{"formula": "clean α-Al2O3(0001) surface", "case": "C atom (in CH3; bonded to 3 H, and to Al of the surface; one of 2 alike) of reacted GaMe3 (split into CH3Ga (on O) and 2 × CH3 (on Al)), adsorption density 0.73 nm⁻²", "xc": "PBEsol ΔSCF on r2SCAN+rVV10 geometries", "remark": "not checked against measurements; other products may be lower", "C 1s core-electron binding energy shift (ΔCEBE) from C attached to 3 H and one Ga in gaseous Me3Ga [eV]": -1.71}
{"formula": "clean Ru(0001) surface", "case": "C atom (in C8H10ORu; bonded to H, 2 C and Ru; one of 5 alike) of reacted RuCpEt(CO)2 (split into C8H10ORu (on Ru) and CO (on Ru)), adsorption density 0.99 nm⁻²", "xc": "r2SCAN ΔSCF on r2SCAN+rVV10 geometries", "remark": "not checked against measurements; other products may be lower; a charge-transfer final state, so the main line may lie higher", "core-level C 1s binding-energy shift (relative to C bonded to H, 2 C and Ru in gaseous RuCpEt(CO)2, after adding the adsorbate-free surface's work function) [eV]": -1.01, "final-state (screening) part of the C 1s shift (relative to C bonded to H, 2 C and Ru in gaseous RuCpEt(CO)2, after adding the adsorbate-free surface's work function) [eV]": -1.93}
{"formula": "clean Mo(110) surface", "case": "C atom (bonded to O and Co, and to 3 Mo of the surface; one of 2 alike) of intact adsorbed CoCp(CO)2, adsorption density 0.89 nm⁻²", "xc": "RPBE ΔSCF on r2SCAN+rVV10 geometries", "remark": "not checked against measurements", "C 1s core-level shift relative to C bonded to O and Co in gas-phase CoCp(CO)2, after adding the work function of the adsorbate-free surface [eV]": -3.41}
{"formula": "amorphous SiO2 with 4.1 OH per nm²", "case": "C atom (in C4H12NSi; bonded to 3 H and C; one of 2 alike) of the adsorbed product of the step O-H* + SiH2(NEt2)2 → O-SiH2(NEt2)* + HNEt2, coverage 0.69 per nm²", "xc": "HSE06 ΔSCF on r2SCAN+rVV10 geometries", "remark": "not checked against measurements; one small patch, and a learned potential made the glass; the surface is metastable, as it has a lower form; the product may have lower forms", "core-level C 1s binding-energy shift (relative to C bonded to 3 H and C in gaseous SiH2(NEt2)2) [eV]": -0.03}
{"formula": "clean Rh(111) surface", "case": "C atom (in C10H10Co2O4; bonded to C and 2 Co, and to 3 Rh of the surface) of reacted dicobalt hexacarbonyl tert-butylacetylene (split into C10H10Co2O4 (on Rh) and 2 × CO (on Rh)), adsorption density 1.01 nm⁻²", "xc": "PBEsol ΔSCF on r2SCAN+rVV10 geometries", "remark": "not checked against measurements; other products may be lower", "core-level C 1s binding-energy shift (relative to C bonded to H, C and 2 Co in gaseous CCTBA, after adding the adsorbate-free surface's work function) [eV]": -0.80}
{"formula": "p(2×2)-O/Ir(111) (0.25 ML, fcc hollow)", "case": "C atom (in C6H19N3Si; bonded to 3 H and N; one of 6 alike) of reacted SiH(NMe2)3 (rearranged), adsorption density 0.98 nm⁻²", "xc": "RPBE ΔSCF on r2SCAN+rVV10 geometries", "remark": "not checked against measurements; other products may be lower", "EB(C 1s) + Φ(adsorbate-free surface) − EB(C 1s, C bonded to 3 H and N in gas-phase SiH(NMe2)3) [eV]": 0.05}
{"formula": "OH-terminated amorphous HfO2 (6.7 OH nm⁻²)", "case": "C atom (in C3H7Cl2Si; bonded to 3 H and C) of reacted Si(nPr)Cl3 (split into C3H7Cl2Si (on O) and Cl (on Hf)), adsorption density 0.84 nm⁻²", "xc": "r2SCAN ΔSCF on r2SCAN+rVV10 geometries", "remark": "not checked against measurements; one small patch, and a learned potential made the glass; other products may be lower", "core-level C 1s binding-energy shift (relative to C bonded to 3 H and C in gaseous Si(nPr)Cl3) [eV]": -1.30, "initial-state part of the C 1s shift (relative to C bonded to 3 H and C in gaseous Si(nPr)Cl3) [eV]": -0.71, "final-state (screening) part of the C 1s shift (relative to C bonded to 3 H and C in gaseous Si(nPr)Cl3) [eV]": -0.59}
{"formula": "SiO2/4H-SiC(11-20) interface", "case": "added C atom (bonded to 1 C at 1.37 Å and 2 Si at 1.78 to 1.79 Å; 6.4 Å into the 4H-SiC from the interface) at interstitial C (charge 0; spin moment 2 μB; 6.4 Å into the 4H-SiC from the interface) in a stack", "xc": "HSE06 ΔSCF", "remark": "atoms' shifts narrowly missed their lab check; one small model of the interface; the mean of any spin-split line", "shift in the carbon 1s core-electron binding energy from its mean inside the pristine 4H-SiC [eV]": -0.35}
{"formula": "bare Co(0001)", "case": "C atom (in C6H6N; bonded to H and 2 C, and to 2 Co of the surface) of the adsorbed product of the step aniline → NHPh* + H* (aniline dissociates at a bond to H), coverage 1.19 per nm²", "xc": "RPBE ΔSCF on r2SCAN+rVV10 geometries", "remark": "not checked against measurements; the product may have lower forms", "C 1s core-level shift relative to C bonded to H and 2 C in gas-phase aniline (heavy-atom neighbors at 1.39 and 1.40 Å), with the work function of the adsorbate-free surface added [eV]": -0.35}
{"formula": "Si(100)-(2×1) with one OH and one H coadsorbed on each dimer in a non-alternating arrangement along the row", "case": "C atom (in C12H33HfN4; bonded to 2 H, N and C; C-N 1.48 Å, C-C 1.51 Å) of reacted Hf(NEtMe)4 (turned into C12H33HfN4 (with H from the slab, on O)), adsorption density 0.42 nm⁻²", "xc": "PBEsol ΔSCF on r2SCAN+rVV10 geometries", "remark": "not checked against measurements; other products may be lower", "C 1s BE shift from C with 2 H, N and C as bonded neighbors in TEMAH vapor [eV]": -0.26}
{"formula": "clean β-Si3N4(0001) surface", "case": "C atom (bonded to H, N and C, and to N of the surface; one of 2 alike) of intact adsorbed pyridine, adsorption density 0.67 nm⁻²", "xc": "PBEsol ΔSCF on r2SCAN+rVV10 geometries", "remark": "not checked against measurements; the surface is metastable, as it has a lower form", "core-level C 1s binding-energy shift (relative to C bonded to H, N and C in gaseous pyridine) [eV]": 0.38}
{"formula": "clean CoSi2(111) surface with Si–Co–Si trilayer termination", "case": "C atom (bonded to H, C and S, and to Si of the surface; one of 2 alike) of intact adsorbed thiophene, adsorption density 0.91 nm⁻²", "xc": "PBEsol ΔSCF on r2SCAN+rVV10 geometries", "remark": "not checked against measurements", "core-level C 1s binding-energy shift (relative to C bonded to H, C and S in gaseous thiophene, after adding the adsorbate-free surface's work function) [eV]": -0.98}
{"formula": "OH-terminated amorphous InGaZnO4 (6.9 OH nm⁻²)", "case": "C atom (in C6H15O3Si; bonded to 2 H, O and C; C-O 1.44 Å, C-C 1.51 Å; one of 2 alike) of the adsorbed product of the step O-H* + Si(OEt)4 → O-Si(OEt)3* + EtOH, adsorption density 0.86 nm⁻²", "xc": "r2SCAN ΔSCF on r2SCAN+rVV10 geometries", "remark": "not checked against measurements; one small patch, and a learned potential made the glass; the surface is metastable, as it has a lower form; the product may have lower forms", "core-level C 1s binding-energy shift (relative to C bonded to 2 H, O and C in gaseous Si(OEt)4) [eV]": -0.47, "initial-state part of the C 1s shift (relative to C bonded to 2 H, O and C in gaseous Si(OEt)4) [eV]": 0.37, "final-state (screening) part of the C 1s shift (relative to C bonded to 2 H, O and C in gaseous Si(OEt)4) [eV]": -0.84}
{"formula": "bare (110) face of RuAl", "case": "C atom (in C8H12Pt; bonded to 3 H and C) of reacted Pt(MeCp)Me3 (split into C8H12Pt (on Al and Ru), CH3 (on Al and Ru) and H (on Ru)), adsorption density 1.00 nm⁻²", "xc": "r2SCAN ΔSCF on r2SCAN+rVV10 geometries", "remark": "not checked against measurements; other products may be lower", "core-level C 1s binding-energy shift (relative to C bonded to 3 H and C in gaseous Pt(MeCp)Me3, after adding the adsorbate-free surface's work function) [eV]": -1.51, "initial-state part of the C 1s shift (relative to C bonded to 3 H and C in gaseous Pt(MeCp)Me3, after adding the adsorbate-free surface's work function) [eV]": 1.11, "final-state (screening) part of the C 1s shift (relative to C bonded to 3 H and C in gaseous Pt(MeCp)Me3, after adding the adsorbate-free surface's work function) [eV]": -2.62}
{"formula": "clean NiSi(010) (Pnma setting, b the shortest axis)", "case": "C atom (bonded to 3 H and C) of intact adsorbed EtCOOH, adsorption density 0.89 nm⁻²", "xc": "RPBE ΔSCF on r2SCAN+rVV10 geometries", "remark": "not checked against measurements; the thin slab distorts; the surface is metastable, as it has a lower form; at best metastable, as a reacted form is lower; a bond of the surface opens", "C 1s XPS chemical shift from C bound to 3 H and one C in gas-phase CH3CH2COOH, with the work function of the surface before adsorption added [eV]": -1.87}
{"formula": "clean (-111) face of ZrO2 in the monoclinic phase", "case": "C atom (in C6H18HfN3; bonded to 3 H and N; one of 6 alike) of the adsorbed product of the step Hf(NMe2)4 → Hf(NMe2)3* + NMe2*, adsorption density 0.75 nm⁻²", "xc": "HSE06 ΔSCF on r2SCAN+rVV10 geometries", "remark": "not checked against measurements; the product may have lower forms", "C 1s XPS chemical shift vs. C bonded to 3 H and one N in gaseous tetrakis(dimethylamido)hafnium [eV]": -0.21}
{"formula": "clean W(110) surface", "case": "C atom (bonded to H and 2 C, and to 2 W of the surface; C-C 1.46 to 1.47 Å, C-surface W 2.43 to 2.45 Å; one of 2 alike) of intact adsorbed PhSH, adsorption density 0.88 nm⁻²", "xc": "RPBE ΔSCF on r2SCAN+rVV10 geometries", "remark": "not checked against measurements; at best metastable, as a reacted form is lower", "core-level C 1s binding-energy shift (relative to C bonded to H and 2 C in gaseous PhSH, 1.39 and 1.40 Å from its heavy neighbours, after adding the adsorbate-free surface's work function) [eV]": -0.72}
{"formula": "cubic diamond (C)", "case": "O_C-Al_C complex, charge -1, atom: C with 3 C at 1.48 to 1.55 Å and 1 Al at 2.23 Å, 2.2 Å from the defect", "xc": "HSE06 ΔSCF on r2SCAN geometries", "remark": "such values missed their lab check", "ΔEB(C 1s) relative to the perfect crystal [eV]": -3.76}
{"formula": "4H-CSi", "case": "H_i-Si_C complex, 4H polytype, charge +1, on the C site with 4 Si at 1.89 Å, atom: C with 4 Si at 1.85 to 1.90 Å, 3.1 Å from the defect", "xc": "HSE06 ΔSCF on r2SCAN geometries", "remark": "such values missed their lab check", "C 1s XPS chemical shift vs. the equivalent site in the defect-free crystal [eV]": 0.43, "C 1s binding energy minus its site-averaged value in the defect-free lattice [eV]": 0.45}